Crystal & Symmetry & Case & Method & Result \\
\hline
LiGaO2 (lithium gallium oxide) & I4_1/amd & in the unit cell of LiInO2 & r²SCAN & average nearest-neighbor distance 2.024 Å; mean distance d_avg of the 6 nearest atoms from the Ga site 2.119 Å \\
ZrSiC2 & P3m1 & uniaxial ε_[11-20] = +2.4%, ε_⊥ = 0 & r²SCAN & average nearest-neighbor distance 1.959 Å; distance from silicon to the closest atom in its first coordination shell 1.858 Å; d_max from Si to its first coordination shell 2.054 Å \\
ScInN2 (scandium indium nitride) & P4/mmm & shear strain of +3.6% between the [001] and [110] directions & PBEsol & average nearest-neighbor distance 2.272 Å; distance from indium to the closest atom in its first coordination shell 2.272 Å; d_max from In to its first coordination shell 2.301 Å \\
KVF3 & Pm-3m & on the lattice of KMgF3 & PBEsol & average nearest-neighbor distance 2.157 Å; mean distance d_avg of the 6 nearest atoms from the V site 1.992 Å \\
intermetallic BaZn & Pm-3m & in the unit cell of BaCd & PBEsol & average nearest-neighbor distance 3.594 Å; mean distance d_avg of the 8 nearest atoms from the Zn site 3.594 Å \\
Li2O (lithium oxide) & Fm-3m & -3% biaxial strain in (001), no Poisson relaxation & PBEsol & average nearest-neighbor distance 1.942 Å; distance from lithium to the closest atom in its first coordination shell 1.942 Å; d_max from Li to its first coordination shell 1.942 Å \\
Mg2TiO4 (magnesium titanium oxide) & Fd-3m & in the unit cell of Mg2SiO4 & PBEsol & average nearest-neighbor distance 1.852 Å; mean distance d_avg of the 4 nearest atoms from the Ti site 1.796 Å \\
B1 KF & - & +3% biaxial strain in (001), no Poisson relaxation & PBEsol & average nearest-neighbor distance 2.655 Å; distance from fluorine to the closest atom in its first coordination shell 2.655 Å; d_max from F to its first coordination shell 2.734 Å \\